First-principles data

1. rhombohedral Sn3TeSe8 (R-3m, no. 166), 2D form, 2 layers: sX-LDA (remark: doubtful: this k-mesh is coarse for a metal) ionization energy 6.10 eV
2. Sr3BeN2O (P4/mmm), (110) surface, 7.9 Å film: r²SCAN ionization energy 2.88 eV
3. rhombohedral NpO2F2 (R-3m, no. 166), 2D form, 2 layers: rVV10+SOC ionization energy 7.51 eV
4. Y2Ge3N4O3, film, in (100) orientation,, about 8 Å thick (on the ordered crystal's own axes), with As for the outermost N: GGA-PBEsol ionization energy 5.49 eV
5. monoclinic MgBe2Se3 (Cc, no. 9), (010) facet, 5.8 Å film: GGA-PBEsol ionization energy 5.68 eV
6. triclinic LuMoO4Cl (P-1, no. 2), (010) facet, 11.9 Å film: HSE ionization energy 9.01 eV
7. monoclinic VNbO4 (P2/c, no. 13), (001) facet, 10.0 Å film: HSE ionization energy 6.34 eV
8. orthorhombic Pb2SeTe (Pmn2_1, no. 31), (100) facet, 4.5 Å film: HISS ionization energy 5.29 eV
9. CdHg4ZnS6 (Cm), (010) surface, 6.1 Å film: GGA-PBEsol ionization energy 5.70 eV
10. rhombohedral Sr2CuO2Br (R-3m, no. 166), (11-20) facet, 4.0 Å film: HSE ionization energy 4.30 eV
11. triclinic BaSn2Te3 (P-1, no. 2), (010) facet, 7.0 Å film: r²SCAN ionization energy 5.19 eV
12. Bi3InSb2Te9, neutral Te-site vacancy (V_Te) (site 2 of 9) in a sheet, 30-atom cell: HSE (remark: doubtful) ionization energy 4.74 eV
13. RbIn4I5, film, in (100) orientation,, about 11 Å thick ({310} on the underlying cubic axes), with Li for the outermost In: GGA-PBEsol ionization energy 4.71 eV
14. Mg3ZnO4 (P4/nmm), (100) surface, 7.5 Å film: HSE ionization energy 5.16 eV
15. CsCdAs, (100) film, about 9 Å thick (on the ordered crystal's own axes), with P for the outermost As: r²SCAN ionization energy 2.85 eV
16. tetragonal ScGeTaO6 (P4_2nm, no. 102), (100) facet, 7.0 Å film: r²SCAN+D3(BJ) ionization energy 7.90 eV
17. tetragonal SrTe3 (P-42_1m, no. 113), (100) facet, 15.5 Å film: r²SCAN ionization energy 5.29 eV
18. rhombohedral InGa4As2Sb3 (R3m, no. 160), (11-20) facet, 4.3 Å film: r²SCAN ionization energy 5.19 eV
19. K2CdGeSe4 (I-42m), (100) surface, 4.0 Å film: HISS ionization energy 6.37 eV
20. ZnGePAs (Cc), (010) surface, 15.7 Å film: HSE ionization energy 5.56 eV
21. Rb4SSe (P4/mmm), (101) surface, 4.5 Å film: GGA-PBEsol ionization energy 2.98 eV
22. hexagonal SrTe (P6_3/mmc, no. 194), (10-10) facet, 4.0 Å film: HSE ionization energy 5.01 eV
23. α-V2O5 (Pmmn, no. 59), (100) facet, 5.3 Å film: HSE ionization energy 9.64 eV
24. Pb2SnS3 (Immm), (100) surface, 4.1 Å film: r²SCAN ionization energy 4.97 eV
25. monoclinic Ca2PbSnO6 (P2_1/c, no. 14), (010) facet, 8.7 Å film: r²SCAN ionization energy 6.40 eV
26. hexagonal InGaS2 (P6_3mc, no. 186), 2D form, 2 layers: rev-vdW-DF2 (remark: doubtful) ionization energy 6.55 eV
27. trigonal ScTeI (P3m1, no. 156), 2D form, 4 layers: vdW-DF3-opt2 (remark: doubtful) ionization energy 4.01 eV
28. RbKSb2S4 (C2), (100) surface, 19.0 Å film: DFT-LDA ionization energy 4.97 eV
29. rhombohedral Pb4SnS5 (R-3m, no. 166), (11-20) facet, 6.2 Å film: GGA-PBEsol ionization energy 4.29 eV
30. NaLiTe (P4/nmm), (100) surface, 9.0 Å film: HSE ionization energy 4.99 eV
31. orthorhombic LiO (Pnma, no. 62), (001) facet, 9.2 Å film: GGA-PBEsol ionization energy 3.87 eV
32. Cu2O (P43212), (100) surface, 3.7 Å film: r²SCAN+D3(BJ)-ATM (remark: doubtful: a label or description may not fit the structure that was computed) ionization energy 5.21 eV [expt.: Cu2O (Pn-3m): ionisation energy 5.4 eV]